DFT results

r²SCAN run on Sc1 Zr2 [Cmcm, no. 63] finished: bulk modulus = 82 GPa